DFT results

LC-ωPBE-D3(BJ)/SMD//B3LYP-D4 predicts that the oxidative attack of H2O2 in water on the Si–Si bond of SiF2-Si at a (100)-type edge of the hydrogen-terminated Si10 cage model of silicon (with 3 extra water molecules treated explicitly, 1 mol L⁻¹ etchant, oxidation via a multistep mechanism) (remark: this method missed its lab check) has an effective activation Gibbs energy at 25 °C (maximum rise above the lowest preceding minimum, reactants included) of 74.7 kJ mol⁻¹ and a log10 of the per-bond transition state theory rate in s⁻¹ at 25 °C in 1 M etchant of -0.3.
LC-ωPBE-D3(BJ)/SMD//B3LYP-D4 gives the aqueous cleavage of the Si-O bond of Si(OH)2-O in the ring Si(OH)2O(Si(OH)2O)2 (a cluster model of strained SiO2) by HF with H3O⁺ (microsolvated by 3 additional H2O, c(preassociated etchant) = 1 mol/L, associative path) (remark: this method missed its lab check) an effective activation Gibbs energy at 25 °C (maximum rise above the lowest preceding minimum, reactants included) of 53.5 kJ mol⁻¹ and a lg(k/s⁻¹) per bond from Eyring theory at 25 °C and c(preassociated etchant) = 1 mol/L of 3.4.
r2SCAN-D4/SMD//B3LYP-D4 predicts that Si–Br bond cleavage by F⁻ in Si(SiH3)3–Br (a cluster model of halogen-etched silicon) in aqueous solution (3 additional explicit water molecules, 1 M etchant, associative mechanism) (remark: this method missed its lab check; rough, as its top isn't a saddle) has an effective activation Gibbs energy at 25 °C (maximum rise above the lowest preceding minimum, reactants included) of 51.0 kJ mol⁻¹ and a log10 of the per-bond transition state theory rate in s⁻¹ at 25 °C in 1 M etchant of 3.9.
ωB97M-V/SMD//B3LYP-D4 gives the aqueous cleavage of the Si-N bond of Si(OH)3-NHSiH3 (a cluster model of silicon nitride) by water (helped by NH3) (3 further explicit waters, etchant at 1 mol/L, associative path) (remark: this method missed its lab check; ωB97M-V's Si-N barriers are far below those from measured etch rates) an effective activation Gibbs energy at 25 °C (maximum rise above the lowest preceding minimum, reactants included) of 59.1 kJ mol⁻¹, a log10 of the per-bond transition state theory rate in s⁻¹ at 25 °C in 1 M etchant of 2.4 and a common logarithm of the per-bond second-order rate constant k2 in L mol⁻¹ s⁻¹ (Eyring theory, 25 °C, infinite dilution) of 2.4.
ωB97M-V/C-PCM//B3LYP-D4 predicts that the aqueous cleavage of the Si-O bond of Si(OH)3-OSiH3 (a cluster model of SiO2) by water (helped by NH4⁺) (3 additional explicit water molecules, 1 M etchant, associative mechanism) (remark: this method missed its lab check) has an effective activation Gibbs energy at 25 °C (maximum rise above the lowest preceding minimum, reactants included) of 97.0 kJ mol⁻¹ and a log10 of the per-bond transition state theory rate in s⁻¹ at 25 °C in 1 M etchant of -4.2.
r2SCAN-D4/SMD//B3LYP-D4 predicts that the aqueous cleavage of the Hf-O bond of Hf(OH)3-OHf(OH)3 (a cluster model of HfO2) by HF2⁻ (1 further explicit water, etchant at 1 mol/L, a path on which the metal first binds the new group) (remark: this method missed its lab check; the metal has fewer neighbors than in many solids, so may react far more easily than its film; the metal may hold too few waters; with so few waters the separated reactants lie too high, so the etchant seems too reactive; ωB97M-V's barriers on metals are below measured ones; forms with a further bridge, which can be much lower, were left out) has an effective activation Gibbs energy at 25 °C (maximum rise above the lowest preceding minimum, reactants included) of 55.9 kJ mol⁻¹ and a log10 of the per-bond transition state theory rate in s⁻¹ at 25 °C in 1 M etchant of 3.0.
ωB97M-V/C-PCM//B3LYP-D4 predicts that the aqueous cleavage of the Ta-O bond of TaO(OH)2-OTaO(OH)2 (a cluster model of Ta2O5) by HF2⁻ (3 further explicit waters, etchant at 1 mol/L, a path on which the metal first binds the new group) (remark: this method missed its lab check; rough, as its top isn't a saddle; the metal has fewer neighbors than in many solids, so may react far more easily than its film; the metal may hold too few waters; ωB97M-V's barriers on metals are below measured ones; forms with a further bridge, which can be much lower, were left out) has an effective activation Gibbs energy at 25 °C (maximum rise above the lowest preceding minimum, reactants included) of 111.9 kJ mol⁻¹ and a log10 of the per-bond transition state theory rate in s⁻¹ at 25 °C in 1 M etchant of -6.8.
DLPNO-CCSD(T)/CBS//B3LYP-D4 plus ωB97M-V/SMD solvation predicts that the aqueous cleavage of the Ga-P bond of Ga(OH)2(H2O)-PH2 (a cluster model of GaP) by water (1 further explicit water, in pure water, hydrolysis) (remark: this method missed its lab check; the metal has fewer neighbors than in many solids, so may react far more easily than its film; the metal may hold too few waters; ωB97M-V's barriers on metals are below measured ones) has an effective activation Gibbs energy at 25 °C (maximum rise above the lowest preceding minimum, reactants included) of 81.2 kJ mol⁻¹ and a common logarithm of the transition-state theory (TST) rate per bond per second in pure water at 25 °C of -1.4.
LC-ωPBE-D3(BJ)/SMD//B3LYP-D4 gives Ge–O bond scission by H3PO4 in water for GeH2(GeH3)–OH (a cluster model of Ge) (3 additional explicit water molecules, 1 M etchant, associative mechanism) (remark: this method missed its lab check) an effective activation Gibbs energy at 25 °C (maximum rise above the lowest preceding minimum, reactants included) of 45.9 kJ mol⁻¹ and a log10 of the per-bond transition state theory rate in s⁻¹ at 25 °C in 1 M etchant of 4.8.
PBE0-D3(BJ)/SMD//B3LYP-D4 gives the aqueous oxidation of the Si-H bond of Si(SiH3)(PH2)(OH)-H (a cluster model of silicon with phosphorus) by HO2⁻ (3 further explicit waters, etchant at 1 mol/L, multistep oxidation) (remark: this method missed its lab check) an effective activation Gibbs energy at 25 °C (maximum rise above the lowest preceding minimum, reactants included) of 46.8 kJ mol⁻¹ and a log10 of the per-bond transition state theory rate in s⁻¹ at 25 °C in 1 M etchant of 4.6.
LC-ωPBE-D3(BJ)/SMD//B3LYP-D4 gives the aqueous cleavage of the Ge-O bond of Ge(OH)3-OH by HF (3 further explicit waters, etchant at 1 mol/L, associative path) (remark: this method missed its lab check) an effective activation Gibbs energy at 25 °C (maximum rise above the lowest preceding minimum, reactants included) of 42.4 kJ mol⁻¹ and a log10 of the per-bond transition state theory rate in s⁻¹ at 25 °C in 1 M etchant of 5.4.
LC-ωPBE-D3(BJ)/SMD//B3LYP-D4 predicts that Ge–O bond cleavage in Ge(OGeH3)(OH)2-OGeH3 (a cluster model of GeO2) by H2O2 in aqueous solution with the reagent's O–O bond left intact (3 additional explicit water molecules, 1 M etchant, associative mechanism) (remark: this method missed its lab check; a lower path may exist) has an effective activation Gibbs energy at 25 °C (maximum rise above the lowest preceding minimum, reactants included) of 78.9 kJ mol⁻¹ and a log10 of the per-bond transition state theory rate in s⁻¹ at 25 °C in 1 M etchant of -1.0.
PBE0-D3(BJ)/SMD//B3LYP-D4 predicts that H3PO4-assisted hydrolysis of the Si–O bond in the silicon oxynitride cluster model SiF3-OSi(NH2)3 in aqueous solution (3 additional explicit water molecules, 1 M etchant, associative mechanism) (remark: this method missed its lab check) has an effective activation Gibbs energy at 25 °C (maximum rise above the lowest preceding minimum, reactants included) of 38.6 kJ mol⁻¹ and a log10 of the per-bond transition state theory rate in s⁻¹ at 25 °C in 1 M etchant of 6.0.
r2SCAN-D4/SMD//B3LYP-D4 predicts that the cleavage of the Ge–Si bond by aqueous OH⁻ in the Ge(OH)2F-SiH3 cluster model of SiGe (3 additional explicit water molecules, 1 M etchant, associative mechanism) (remark: this method missed its lab check; ωB97M-V's barriers for Ge and SiGe are far above those from measured etch rates) has an effective activation Gibbs energy at 25 °C (maximum rise above the lowest preceding minimum, reactants included) of 116.3 kJ mol⁻¹ and a log10 of the per-bond transition state theory rate in s⁻¹ at 25 °C in 1 M etchant of -7.6.
PBE0-D3(BJ)/SMD//B3LYP-D4 predicts that the aqueous cleavage of the Ge-Si bond of GeF3-SiH3 (a cluster model of SiGe) by F⁻ (3 further explicit waters, etchant at 1 mol/L, associative path) (remark: this method missed its lab check; ωB97M-V's barriers for Ge and SiGe are far above those from measured etch rates) has an effective activation Gibbs energy at 25 °C (maximum rise above the lowest preceding minimum, reactants included) of 150.0 kJ mol⁻¹ and a log10 of the per-bond transition state theory rate in s⁻¹ at 25 °C in 1 M etchant of -13.5.
PBE0-D3(BJ)/SMD//B3LYP-D4 predicts that the aqueous cleavage of the Si-O bond of Si(OH)3-OAl(OH)3⁻ (a cluster model of a silicate of Al) by F⁻ (3 further explicit waters, etchant at 1 mol/L, an alternative to the lowest path found, associative path) (remark: this method missed its lab check; continuum solvation is poor at so high a charge; the metal has fewer neighbors than in many solids, so may react far more easily than its film; the metal may hold too few waters; forms with a further bridge, which can be much lower, were left out) has an effective activation Gibbs energy at 25 °C (maximum rise above the lowest preceding minimum, reactants included) of 103.1 kJ mol⁻¹.